Relaxed structures from a DFT study of the etch step (*O)SiF3 + HF(g) + H2O(g) → *OH + H2O(g) + SiF4(g) (HF breaking the last Si-O back bond, with H2O as the proton's relay; once the site has reacted with 2 HF) on α-cristobalite SiO2(101) with 4.9 NH2 per nm²

They can include metastable forms, forms that only their symmetry keeps from distorting, and reference structures, such as a clean host or a free molecule. Many lattices were held, and may come from another functional. Learned potentials proposed many of the starting structures, and made any amorphous part.

A slab (4 F, 27 H, 7 N, 57 O and 32 Si atoms), relaxed in r2SCAN+rVV10 with the first 40 atoms held:
127
Lattice="12.8567 0 0 -2.0524 12.6918 0 0 0 25" pbc="T T F"
H 7.08 2.814 6
H 3.353 5.987 6
H -0.375 9.16 6
H 8.755 12.333 6
H 1.73 0.184 6.474
H 10.859 3.357 6.474
H 7.132 6.53 6.474
H 3.405 9.703 6.474
O 5.86 1.102 7.332
O 2.133 4.275 7.332
O 11.262 7.448 7.332
O 7.535 10.621 7.332
Si 6.589 2.542 7.355
Si 2.862 5.715 7.355
Si -0.866 8.888 7.355
Si 8.264 12.061 7.355
Si 2.254 0.295 7.843
O 9.267 0.518 7.774
Si 11.383 3.467 7.843
O 5.539 3.691 7.774
Si 7.656 6.64 7.843
O 1.812 6.864 7.774
Si 3.929 9.813 7.843
O 10.941 10.037 7.774
O 0 2.816 7.898
O 9.129 5.989 7.898
O 5.402 9.162 7.898
O 1.675 12.335 7.898
Si 5.232 0.017 8.345
O 2.383 1.84 8.29
Si 1.505 3.19 8.345
O 11.512 5.013 8.29
Si 10.634 6.363 8.345
O 7.785 8.186 8.29
Si 6.907 9.536 8.345
O 4.058 11.358 8.29
O 7.806 2.577 8.414
O 4.078 5.75 8.414
O 0.351 8.923 8.414
O 9.481 12.096 8.414
Si 5.374 4.895 8.845
Si 10.781 11.242 8.844
Si 9.103 1.714 8.86
O 10.407 2.671 8.87
O 6.685 5.84 8.867
Si 1.651 8.066 8.854
O 2.957 9.016 8.865
O -0.774 12.195 8.869
O 5.252 0.674 9.813
O 1.558 3.852 9.813
O 10.687 6.989 9.83
O 6.913 10.175 9.827
O 5.131 4.329 10.336
O 10.572 10.684 10.349
O 8.937 1.117 10.369
O 1.45 7.504 10.356
Si 4.614 0.41 11.273
O 0.178 2.178 11.261
Si 0.959 3.605 11.28
O 9.317 5.339 11.345
Si 10.112 6.742 11.31
O 5.764 8.324 11.302
Si 6.334 9.843 11.3
O 1.896 11.632 11.272
O 3.497 1.549 11.577
O -0.083 4.78 11.642
O 9.097 7.947 11.665
O 7.242 3.801 11.814
Si 5.744 4.4 11.827
O 5.103 10.769 11.755
Si -1.662 10.855 11.828
Si 9.491 1.316 11.875
O 3.534 7.02 11.923
Si 2.052 7.657 11.854
O -0.199 10.215 11.923
O 10.985 0.658 12.047
H 5.174 11.709 11.973
O 9.624 2.873 12.265
O 2.155 9.197 12.327
O 7.586 9.991 12.329
O -1.579 12.403 12.307
O 5.798 0.488 12.382
Si 12.538 1.125 12.372
O 2.144 3.613 12.38
Si 8.719 4.218 12.351
O 5.824 5.909 12.402
O 11.309 6.786 12.394
Si 5.06 7.339 12.378
Si 1.324 10.586 12.383
H 6.068 1.351 12.729
Si 3.408 2.666 12.764
O 4.805 3.498 12.788
Si -0.243 5.908 12.805
Si 8.859 9.099 12.768
O 8.594 0.483 12.936
O 1.081 6.837 12.864
O 10.178 10.078 12.853
H 8.812 12.374 13.45
N -0.111 1.817 13.907
N 8.827 4.819 13.944
N 5.253 8.047 13.924
H -0.257 2.82 14.018
H 5.001 9.027 14
N 1.376 11.211 13.957
F 7.268 2.12 14.146
H 8.42 5.735 14.097
H 9.424 11.097 14.124
H 1.187 12.203 14.074
N 3.183 1.968 14.286
N -0.497 5.164 14.316
O 8.926 11.923 14.336
N 8.569 8.609 14.361
Si 8.005 0.671 14.477
H 2.182 10.97 14.517
H 2.242 1.881 14.645
H 11.39 5.037 14.588
H 7.615 8.354 14.596
H 12.396 1.324 14.717
H 8.5 4.18 14.66
H 4.881 7.545 14.72
H 7.892 11.733 14.656
H 9.256 8.111 14.906
F 6.652 11.763 14.889
F 6.644 0.054 15.044
H 3.89 2.026 15.002
H 0.074 5.432 15.102
F 9.064 1.329 15.487

A slab (4 F, 27 H, 7 N, 57 O and 32 Si atoms), relaxed in r2SCAN+rVV10 with the first 40 atoms held:
127
Lattice="12.8567 0 0 -2.0524 12.6918 0 0 0 25" pbc="T T F"
H 7.08 2.814 6
H 3.353 5.987 6
H -0.375 9.16 6
H 8.755 12.333 6
H 1.73 0.184 6.474
H 10.859 3.357 6.474
H 7.132 6.53 6.474
H 3.405 9.703 6.474
O 5.86 1.102 7.332
O 2.133 4.275 7.332
O 11.262 7.448 7.332
O 7.535 10.621 7.332
Si 6.589 2.542 7.355
Si 2.862 5.715 7.355
Si -0.866 8.888 7.355
Si 8.264 12.061 7.355
Si 2.254 0.295 7.843
O 9.267 0.518 7.774
Si 11.383 3.467 7.843
O 5.539 3.691 7.774
Si 7.656 6.64 7.843
O 1.812 6.864 7.774
Si 3.929 9.813 7.843
O 10.941 10.037 7.774
O 0 2.816 7.898
O 9.129 5.989 7.898
O 5.402 9.162 7.898
O 1.675 12.335 7.898
Si 5.232 0.017 8.345
O 2.383 1.84 8.29
Si 1.505 3.19 8.345
O 11.512 5.013 8.29
Si 10.634 6.363 8.345
O 7.785 8.186 8.29
Si 6.907 9.536 8.345
O 4.058 11.358 8.29
O 7.806 2.577 8.414
O 4.078 5.75 8.414
O 0.351 8.923 8.414
O 9.481 12.096 8.414
Si 5.376 4.893 8.85
Si 10.78 11.24 8.847
Si 9.101 1.716 8.853
O 10.408 2.671 8.87
O 6.684 5.842 8.868
Si 1.65 8.065 8.852
O 2.955 9.018 8.867
O -0.773 12.194 8.868
O 5.258 0.647 9.829
O 1.581 3.865 9.805
O 10.663 6.998 9.831
O 6.903 10.188 9.819
O 5.175 4.317 10.349
O 1.448 7.482 10.346
O 10.587 10.66 10.343
O 8.891 1.136 10.353
Si 4.679 0.375 11.31
O 0.406 2.087 11.288
Si 1.05 3.567 11.291
O 9.354 5.273 11.301
Si 10.126 6.696 11.318
O 5.792 8.29 11.256
Si 6.35 9.816 11.292
O 1.944 11.61 11.367
O 3.578 1.522 11.638
O 11.118 0.672 11.729
O -0.06 4.669 11.683
Si 9.615 1.251 11.796
Si 5.791 4.389 11.841
Si 2.072 7.601 11.835
O 9.091 7.847 11.777
O 5.116 10.707 11.801
Si -1.631 10.786 11.823
O 7.279 3.754 11.869
O 3.563 6.976 11.865
O -0.167 10.126 11.882
H 5.18 11.636 12.071
Si 12.589 1.04 12.313
O 9.663 2.802 12.272
Si 8.789 4.159 12.328
Si 5.08 7.318 12.335
O 2.158 9.128 12.347
O 7.617 9.954 12.294
O -1.523 12.32 12.332
O 5.886 0.417 12.402
O 2.263 3.656 12.356
O 5.876 5.904 12.4
O 11.352 6.713 12.368
Si 1.334 10.524 12.403
H 6.363 1.242 12.537
Si 3.478 2.669 12.787
O 4.87 3.503 12.836
Si -0.212 5.836 12.806
O 1.124 6.75 12.843
Si 8.88 9.088 12.797
O 10.224 10.004 12.844
O 8.792 0.366 12.889
H 7.329 12.463 13.413
N -0.208 1.708 13.879
N 8.941 4.799 13.909
N 5.227 8.049 13.878
H 4.872 9 13.932
H -0.382 2.706 13.98
N 1.413 11.174 13.959
H 9.317 11.55 14.017
H 8.467 5.679 14.08
H 1.368 12.176 14.109
N 3.207 1.969 14.314
N -0.477 5.148 14.34
F 6.986 2.024 14.445
N 8.505 8.685 14.413
H 12.182 1.206 14.626
H 2.233 1.822 14.565
H 11.411 5.063 14.626
H 7.56 8.335 14.555
O 8.546 11.775 14.559
H 8.771 4.167 14.68
H 4.872 7.523 14.667
H 1.115 10.658 14.77
H 8.258 10.89 14.845
H 9.177 8.207 14.996
H 3.743 2.3 15.102
H 0.123 5.39 15.113
F 5.649 12.34 15.305
Si 7.825 1.192 15.472
F 9.305 1.701 15.46
F 7.238 1.543 16.887

A slab (4 F, 27 H, 7 N, 57 O and 32 Si atoms), relaxed in r2SCAN+rVV10 with the first 40 atoms held:
127
Lattice="12.8567 0 0 -2.0524 12.6918 0 0 0 25" pbc="T T F"
H 7.08 2.814 6
H 3.353 5.987 6
H -0.375 9.16 6
H 8.755 12.333 6
H 1.73 0.184 6.474
H 10.859 3.357 6.474
H 7.132 6.53 6.474
H 3.405 9.703 6.474
O 5.86 1.102 7.332
O 2.133 4.275 7.332
O 11.262 7.448 7.332
O 7.535 10.621 7.332
Si 6.589 2.542 7.355
Si 2.862 5.715 7.355
Si -0.866 8.888 7.355
Si 8.264 12.061 7.355
Si 2.254 0.295 7.843
O 9.267 0.518 7.774
Si 11.383 3.467 7.843
O 5.539 3.691 7.774
Si 7.656 6.64 7.843
O 1.812 6.864 7.774
Si 3.929 9.813 7.843
O 10.941 10.037 7.774
O 0 2.816 7.898
O 9.129 5.989 7.898
O 5.402 9.162 7.898
O 1.675 12.335 7.898
Si 5.232 0.017 8.345
O 2.383 1.84 8.29
Si 1.505 3.19 8.345
O 11.512 5.013 8.29
Si 10.634 6.363 8.345
O 7.785 8.186 8.29
Si 6.907 9.536 8.345
O 4.058 11.358 8.29
O 7.806 2.577 8.414
O 4.078 5.75 8.414
O 0.351 8.923 8.414
O 9.481 12.096 8.414
Si 9.105 1.723 8.841
Si 1.648 8.064 8.849
Si 10.779 11.239 8.849
O 10.409 2.675 8.87
Si 5.376 4.893 8.853
O 6.684 5.842 8.866
O 2.954 9.016 8.867
O -0.775 12.193 8.866
O 5.277 0.621 9.847
O 1.542 3.848 9.814
O 10.677 6.999 9.824
O 6.924 10.166 9.831
O 8.912 1.147 10.342
O 5.17 4.317 10.347
O 1.423 7.485 10.339
O 10.572 10.672 10.351
Si 4.52 0.371 11.249
O 1.654 11.658 11.187
O 0.183 2.188 11.305
Si 0.945 3.617 11.29
O 9.263 5.396 11.345
Si 10.078 6.795 11.303
O 5.704 8.313 11.264
Si 6.295 9.823 11.281
O 3.493 1.597 11.512
O -0.096 4.8 11.636
O 9.092 8.032 11.626
O 5.043 10.757 11.675
Si 9.533 1.368 11.809
Si 2.011 7.652 11.837
H 5.092 11.716 11.774
O 7.231 3.806 11.941
Si 5.734 4.406 11.862
O 3.488 7.013 11.916
Si -1.734 10.854 11.858
O 10.985 0.696 11.954
O -0.304 10.137 12.043
O 9.613 2.911 12.271
O 2.105 9.211 12.264
Si 1.239 10.574 12.326
O -1.572 12.405 12.289
Si 12.507 1.106 12.381
O 2.145 3.648 12.372
Si 8.724 4.276 12.381
O 5.795 5.927 12.404
O 11.274 6.8 12.387
Si 5.014 7.343 12.363
O 7.482 9.958 12.378
O 5.62 0.318 12.46
Si 3.398 2.676 12.733
O 8.533 0.549 12.818
O 4.768 3.535 12.822
Si -0.281 5.921 12.802
Si 8.8 9.112 12.801
O 1.037 6.865 12.865
O 10.06 10.161 12.888
H 3.241 12.412 13.163
N 1.578 11.319 13.825
N -0.142 1.749 13.937
N 5.183 8.075 13.898
N 8.901 4.904 13.952
H 4.872 9.038 13.969
H 1.173 12.232 14.026
H -0.34 2.733 14.106
H 8.741 5.901 14.085
N 3.134 1.884 14.218
Si 8.011 0.575 14.309
N -0.534 5.173 14.312
N 8.571 8.379 14.309
H 9.789 11.252 14.332
H 2.159 1.833 14.5
H 11.347 5.074 14.575
H 7.604 8.278 14.598
F 5.018 12.058 14.643
H 12.465 1.169 14.728
F 7.295 1.916 14.702
H 8.505 4.385 14.725
H 4.844 7.555 14.698
H 1.585 10.749 14.66
H 3.732 2.118 14.998
H 0.018 5.483 15.098
H 9.182 8.581 15.093
O 9.706 11.687 15.206
F 9.238 0.437 15.309
H 8.792 11.996 15.262
H 10.005 10.453 16.13
F 10.191 9.615 16.57

A slab (4 F, 27 H, 7 N, 57 O and 32 Si atoms), relaxed in r2SCAN+rVV10 with the first 40 atoms held:
127
Lattice="12.8567 0 0 -2.0524 12.6918 0 0 0 25" pbc="T T F"
H 7.08 2.814 6
H 3.353 5.987 6
H -0.375 9.16 6
H 8.755 12.333 6
H 1.73 0.184 6.474
H 10.859 3.357 6.474
H 7.132 6.53 6.474
H 3.405 9.703 6.474
O 5.86 1.102 7.332
O 2.133 4.275 7.332
O 11.262 7.448 7.332
O 7.535 10.621 7.332
Si 6.589 2.542 7.355
Si 2.862 5.715 7.355
Si -0.866 8.888 7.355
Si 8.264 12.061 7.355
Si 2.254 0.295 7.843
O 9.267 0.518 7.774
Si 11.383 3.467 7.843
O 5.539 3.691 7.774
Si 7.656 6.64 7.843
O 1.812 6.864 7.774
Si 3.929 9.813 7.843
O 10.941 10.037 7.774
O 0 2.816 7.898
O 9.129 5.989 7.898
O 5.402 9.162 7.898
O 1.675 12.335 7.898
Si 5.232 0.017 8.345
O 2.383 1.84 8.29
Si 1.505 3.19 8.345
O 11.512 5.013 8.29
Si 10.634 6.363 8.345
O 7.785 8.186 8.29
Si 6.907 9.536 8.345
O 4.058 11.358 8.29
O 7.806 2.577 8.414
O 4.078 5.75 8.414
O 0.351 8.923 8.414
O 9.481 12.096 8.414
Si 9.105 1.723 8.844
Si 5.375 4.893 8.85
Si 10.78 11.24 8.848
O 10.409 2.674 8.87
O 6.684 5.841 8.865
Si 1.649 8.064 8.851
O 2.954 9.018 8.866
O -0.775 12.195 8.865
O 5.271 0.63 9.843
O 1.527 3.833 9.822
O 10.697 6.999 9.821
O 6.929 10.16 9.835
O 8.914 1.152 10.35
O 5.151 4.315 10.339
O 1.43 7.483 10.341
O 10.579 10.681 10.353
Si 4.505 0.395 11.243
O 1.632 11.685 11.185
O 0.113 2.215 11.33
Si 0.913 3.626 11.294
O 9.242 5.413 11.32
Si 10.069 6.803 11.287
O 5.644 8.35 11.265
Si 6.279 9.84 11.283
O 3.478 1.625 11.493
O -0.106 4.833 11.622
O 9.09 8.052 11.574
O 5.06 10.821 11.664
Si 9.488 1.397 11.833
Si 2.002 7.666 11.845
H 5.16 11.771 11.795
O 7.21 3.821 11.919
Si 5.713 4.426 11.851
Si -1.748 10.871 11.865
O 10.929 0.705 12.034
O 3.47 7.019 11.963
O -0.312 10.174 12.075
O 2.095 9.231 12.246
O 9.595 2.947 12.268
Si 1.239 10.597 12.327
O -1.612 12.426 12.298
Si 12.465 1.122 12.407
O 2.104 3.642 12.387
Si 8.695 4.306 12.366
O 5.786 5.949 12.375
O 11.241 6.811 12.398
Si 5.003 7.367 12.383
O 7.46 9.938 12.395
O 5.592 0.356 12.463
Si 3.38 2.691 12.725
O 8.451 0.626 12.842
O 4.737 3.568 12.813
Si -0.302 5.942 12.798
Si 8.79 9.1 12.771
O 1.004 6.899 12.87
O 10.042 10.161 12.873
H 3.222 12.427 13.153
N 1.613 11.33 13.823
N 8.856 4.951 13.932
N 5.215 8.075 13.909
N -0.163 1.761 13.965
H 8.652 5.944 14.043
H 5.094 9.07 14.043
H -0.364 2.744 14.132
H 1.202 12.231 14.063
N 3.137 1.891 14.211
Si 7.838 0.836 14.294
N -0.558 5.183 14.302
N 8.603 8.31 14.263
H 9.451 11.254 14.253
H 2.171 1.862 14.522
F 7.047 2.182 14.475
H 11.325 5.089 14.575
H 1.733 10.753 14.643
H 8.442 4.432 14.697
H 4.978 7.568 14.749
H 7.717 8.474 14.731
H 8.601 12.478 14.678
H 12.492 1.197 14.779
F 4.881 12.337 14.75
H 9.364 8.354 14.926
H 3.766 2.107 14.972
O 9.05 11.697 15.025
H 0.021 5.442 15.087
F 9.038 0.933 15.325
H 7.809 10.838 15.561
F 7.013 10.375 15.837

A slab (4 F, 27 H, 7 N, 57 O and 32 Si atoms), relaxed in r2SCAN+rVV10 with the first 40 atoms held:
127
Lattice="12.8567 0 0 -2.0524 12.6918 0 0 0 25" pbc="T T F"
H 7.08 2.814 6
H 3.353 5.987 6
H -0.375 9.16 6
H 8.755 12.333 6
H 1.73 0.184 6.474
H 10.859 3.357 6.474
H 7.132 6.53 6.474
H 3.405 9.703 6.474
O 5.86 1.102 7.332
O 2.133 4.275 7.332
O 11.262 7.448 7.332
O 7.535 10.621 7.332
Si 6.589 2.542 7.355
Si 2.862 5.715 7.355
Si -0.866 8.888 7.355
Si 8.264 12.061 7.355
Si 2.254 0.295 7.843
O 9.267 0.518 7.774
Si 11.383 3.467 7.843
O 5.539 3.691 7.774
Si 7.656 6.64 7.843
O 1.812 6.864 7.774
Si 3.929 9.813 7.843
O 10.941 10.037 7.774
O 0 2.816 7.898
O 9.129 5.989 7.898
O 5.402 9.162 7.898
O 1.675 12.335 7.898
Si 5.232 0.017 8.345
O 2.383 1.84 8.29
Si 1.505 3.19 8.345
O 11.512 5.013 8.29
Si 10.634 6.363 8.345
O 7.785 8.186 8.29
Si 6.907 9.536 8.345
O 4.058 11.358 8.29
O 7.806 2.577 8.414
O 4.078 5.75 8.414
O 0.351 8.923 8.414
O 9.481 12.096 8.414
Si 1.649 8.065 8.848
Si 9.103 1.719 8.851
O 10.407 2.672 8.869
Si 5.375 4.893 8.851
O 6.682 5.844 8.866
O 2.957 9.016 8.867
Si 10.78 11.238 8.852
O -0.775 12.193 8.865
O 5.283 0.636 9.838
O 1.532 3.841 9.818
O 10.693 7.014 9.815
O 6.922 10.163 9.839
O 5.157 4.32 10.344
O 1.433 7.489 10.341
O 10.576 10.662 10.348
O 8.903 1.144 10.355
Si 4.529 0.383 11.24
O 1.678 11.663 11.17
O 0.161 2.193 11.325
Si 0.933 3.614 11.296
O 9.274 5.383 11.298
Si 10.078 6.783 11.279
O 5.701 8.323 11.281
Si 6.297 9.823 11.285
O 3.494 1.598 11.51
O -0.093 4.814 11.637
O 9.051 7.996 11.592
Si 9.522 1.379 11.828
Si 2.013 7.664 11.841
O 5.093 10.775 11.756
H 5.109 11.739 11.83
O 7.235 3.815 11.902
Si 5.734 4.402 11.853
O 3.488 7.019 11.937
Si -1.724 10.845 11.858
O 10.965 0.686 11.957
O -0.279 10.148 12.023
O 9.633 2.934 12.244
O 2.125 9.223 12.261
Si 1.257 10.588 12.315
O -1.579 12.4 12.266
O 5.647 0.335 12.432
Si 12.49 1.091 12.391
O 2.141 3.647 12.372
Si 8.726 4.282 12.35
O 5.801 5.926 12.398
O 11.259 6.807 12.378
Si 5.017 7.337 12.375
O 7.511 9.947 12.391
Si 3.395 2.678 12.731
O 4.765 3.541 12.816
Si -0.289 5.936 12.799
Si 8.859 9.073 12.779
O 8.514 0.636 12.885
O 1.024 6.89 12.865
O 10.104 10.096 12.868
H 3.276 12.463 13.164
H 7.254 10.774 13.683
N 1.599 11.337 13.811
N 8.893 4.93 13.914
N 5.217 8.061 13.912
N -0.152 1.701 13.956
H 8.769 5.933 14.038
H 4.882 9.013 14.012
H 1.188 12.246 14.018
H -0.381 2.676 14.133
N 3.133 1.883 14.214
Si 7.93 0.904 14.342
N -0.547 5.207 14.313
N 8.607 8.311 14.278
F 7.165 2.283 14.425
H 2.155 1.809 14.488
H 7.628 8.198 14.532
H 11.338 5.081 14.576
H 1.635 10.769 14.645
F 7.241 11.193 14.554
H 12.398 1.096 14.718
H 8.463 4.43 14.68
H 4.929 7.521 14.718
F 4.87 12.493 14.821
H 3.724 2.118 14.998
H 0.017 5.487 15.1
H 9.142 8.641 15.069
H 8.934 11.795 15.235
F 9.062 1.056 15.434
O 9.575 12.236 15.814
H 11.055 0.038 16.41

A slab (4 F, 27 H, 7 N, 57 O and 32 Si atoms), relaxed in r2SCAN+rVV10 with the first 40 atoms held:
127
Lattice="12.8567 0 0 -2.0524 12.6918 0 0 0 25" pbc="T T F"
H 7.08 2.814 6
H 3.353 5.987 6
H -0.375 9.16 6
H 8.755 12.333 6
H 1.73 0.184 6.474
H 10.859 3.357 6.474
H 7.132 6.53 6.474
H 3.405 9.703 6.474
O 5.86 1.102 7.332
O 2.133 4.275 7.332
O 11.262 7.448 7.332
O 7.535 10.621 7.332
Si 6.589 2.542 7.355
Si 2.862 5.715 7.355
Si -0.866 8.888 7.355
Si 8.264 12.061 7.355
Si 2.254 0.295 7.843
O 9.267 0.518 7.774
Si 11.383 3.467 7.843
O 5.539 3.691 7.774
Si 7.656 6.64 7.843
O 1.812 6.864 7.774
Si 3.929 9.813 7.843
O 10.941 10.037 7.774
O 0 2.816 7.898
O 9.129 5.989 7.898
O 5.402 9.162 7.898
O 1.675 12.335 7.898
Si 5.232 0.017 8.345
O 2.383 1.84 8.29
Si 1.505 3.19 8.345
O 11.512 5.013 8.29
Si 10.634 6.363 8.345
O 7.785 8.186 8.29
Si 6.907 9.536 8.345
O 4.058 11.358 8.29
O 7.806 2.577 8.414
O 4.078 5.75 8.414
O 0.351 8.923 8.414
O 9.481 12.096 8.414
Si 9.102 1.719 8.841
Si 5.375 4.893 8.85
Si 1.651 8.065 8.85
O 10.407 2.674 8.87
O 6.684 5.84 8.868
O 2.956 9.018 8.867
Si 10.781 11.24 8.851
O -0.775 12.196 8.864
O 5.275 0.635 9.84
O 1.554 3.858 9.809
O 10.654 6.985 9.836
O 6.935 10.161 9.832
O 8.885 1.125 10.33
O 5.15 4.32 10.344
O 1.456 7.483 10.345
O 10.592 10.667 10.35
O 1.682 11.655 11.182
Si 4.546 0.369 11.253
O 0.246 2.187 11.322
Si 0.979 3.625 11.292
Si 10.07 6.776 11.322
O 5.745 8.307 11.284
Si 6.3 9.834 11.281
O 9.262 5.374 11.382
O 3.511 1.585 11.54
O -0.071 4.801 11.64
O 9.07 7.994 11.683
O 5.032 10.745 11.653
O 11.038 0.672 11.812
Si 9.563 1.31 11.776
Si 5.747 4.389 11.844
Si 2.042 7.656 11.844
H 5.049 11.699 11.816
O 7.24 3.775 11.871
Si -1.704 10.843 11.858
O 3.521 7.017 11.957
O -0.268 10.13 12.03
O 9.656 2.866 12.217
Si 12.523 1.076 12.342
Si 8.733 4.192 12.349
O 2.139 9.213 12.271
Si 1.269 10.575 12.323
O -1.525 12.397 12.274
O 5.68 0.32 12.427
O 2.186 3.672 12.367
O 5.832 5.907 12.403
O 11.275 6.787 12.4
Si 5.058 7.332 12.377
O 7.489 9.999 12.381
Si 3.419 2.68 12.742
O 8.638 0.485 12.827
O 4.798 3.527 12.83
Si -0.263 5.926 12.8
Si 8.814 9.163 12.784
O 1.053 6.872 12.863
O 10.105 10.127 12.864
H 3.327 12.456 13.171
N 1.604 11.321 13.822
N -0.228 1.706 13.92
N 5.276 8.049 13.919
N 8.851 4.71 13.98
H 5.067 9.041 13.987
H 1.189 12.226 14.034
H -0.431 2.692 14.064
N 3.132 1.912 14.236
H 8.226 5.468 14.23
N -0.516 5.193 14.316
Si 6.648 12.672 14.343
H 7.551 8.178 14.428
N 8.515 8.515 14.357
H 2.153 1.837 14.501
F 5.54 11.579 14.532
H 11.379 5.114 14.625
H 9.153 7.771 14.624
F 8.084 12.1 14.636
H 12.273 1.15 14.686
H 8.747 3.97 14.667
H 4.872 7.577 14.717
H 1.658 10.751 14.654
H 3.71 2.155 15.026
H 0.11 5.387 15.081
F 8.426 1.207 15.287
H 8.674 9.605 15.784
O 8.751 10.101 16.646
H 7.583 11.059 16.859
F 6.829 11.66 16.985
H 8.762 9.427 17.331

A slab (25 H, 7 N, 56 O and 31 Si atoms), relaxed in r2SCAN+rVV10 with the first 40 atoms held:
119
Lattice="12.8567 0 0 -2.0524 12.6918 0 0 0 25" pbc="T T F"
H 7.08 2.814 6
H 3.353 5.987 6
H -0.375 9.16 6
H 8.755 12.333 6
H 1.73 0.184 6.474
H 10.859 3.357 6.474
H 7.132 6.53 6.474
H 3.405 9.703 6.474
O 5.86 1.102 7.332
O 2.133 4.275 7.332
O 11.262 7.448 7.332
O 7.535 10.621 7.332
Si 6.589 2.542 7.355
Si 2.862 5.715 7.355
Si -0.866 8.888 7.355
Si 8.264 12.061 7.355
Si 2.254 0.295 7.843
O 9.267 0.518 7.774
Si 11.383 3.467 7.843
O 5.539 3.691 7.774
Si 7.656 6.64 7.843
O 1.812 6.864 7.774
Si 3.929 9.813 7.843
O 10.941 10.037 7.774
O 0 2.816 7.898
O 9.129 5.989 7.898
O 5.402 9.162 7.898
O 1.675 12.335 7.898
Si 5.232 0.017 8.345
O 2.383 1.84 8.29
Si 1.505 3.19 8.345
O 11.512 5.013 8.29
Si 10.634 6.363 8.345
O 7.785 8.186 8.29
Si 6.907 9.536 8.345
O 4.058 11.358 8.29
O 7.806 2.577 8.414
O 4.078 5.75 8.414
O 0.351 8.923 8.414
O 9.481 12.096 8.414
Si 9.105 1.72 8.847
O 10.409 2.674 8.868
Si 5.377 4.892 8.854
O 6.683 5.843 8.867
Si 1.649 8.065 8.851
O 2.955 9.018 8.867
Si 10.778 11.237 8.853
O -0.773 12.191 8.867
O 5.26 0.646 9.829
O 1.571 3.85 9.812
O 10.682 7.003 9.822
O 6.887 10.183 9.828
O 8.909 1.145 10.348
O 1.441 7.487 10.344
O 5.187 4.315 10.357
O 10.567 10.666 10.35
Si 4.661 0.356 11.298
O 0.29 2.121 11.286
Si 1.002 3.571 11.288
O 9.293 5.362 11.321
Si 10.104 6.764 11.304
O 5.839 8.257 11.281
Si 6.348 9.798 11.302
O 1.89 11.608 11.333
O 3.593 1.515 11.65
O -0.072 4.715 11.659
O 9.097 7.969 11.666
O 11.044 0.662 11.848
Si 9.579 1.331 11.811
Si 2.055 7.619 11.836
O 5.086 10.626 11.842
Si -1.672 10.806 11.841
O 7.27 3.765 11.927
Si 5.776 4.386 11.863
O 3.551 7.008 11.86
O -0.213 10.126 11.9
H 4.834 11.562 11.916
O 9.676 2.887 12.233
Si 12.55 1.046 12.335
O 2.129 9.148 12.344
O 7.589 9.999 12.334
O -1.524 12.355 12.29
O 5.887 0.287 12.371
H 6.588 0.95 12.43
O 2.217 3.617 12.357
Si 8.776 4.23 12.352
O 5.838 5.895 12.432
O 11.322 6.751 12.367
Si 5.07 7.318 12.352
Si 1.289 10.534 12.392
Si 3.453 2.661 12.795
O 4.838 3.504 12.847
Si -0.241 5.868 12.793
O 1.103 6.775 12.845
Si 8.874 9.113 12.797
O 8.615 0.61 12.915
O 10.191 10.055 12.883
H 6.658 12.347 13.013
N -0.159 1.719 13.896
N 8.953 4.86 13.927
N 5.193 8.059 13.892
H 4.82 9.003 13.933
N 1.391 11.204 13.94
H -0.367 2.709 14.017
H 8.731 5.841 14.076
H 1.306 12.204 14.083
N 3.167 1.957 14.316
N -0.502 5.151 14.317
N 8.575 8.395 14.314
H 7.591 8.287 14.544
H 2.189 1.848 14.565
H 11.38 5.064 14.588
H 12.339 1.192 14.681
H 8.623 4.306 14.706
H 4.829 7.529 14.675
H 1.103 10.685 14.754
H 3.727 2.238 15.106
H 0.073 5.433 15.097
H 9.105 8.707 15.114
